First-principles data

[transition-state theory on optB88-vdW//r2SCAN+rVV10 (no better than guessing on published processes)] clean ruthenium (0001) versus OH-terminated amorphous HfO2 (6.7 OH/nm²), initial uptake of HfI4 after the inhibitor acetylacetone (enol) (100 Pa; a full layer wherever it stays), precursor pressure of 10 Pa (remark: r2SCAN+rVV10 missed its lab check on sticking probabilities; first steps on ideal surfaces, not a film's selectivity; one patch of a glass that a learned potential made; this approach missed its lab check on selectivity; uptake on HfO2 is rough; uptake on Ru(0001) is rough): log10 of the uptake rate ratio of Ru(0001) to HfO2 at 150 °C = 10.2, log10 of the uptake rate ratio of Ru(0001) to HfO2 at 250 °C = 9.3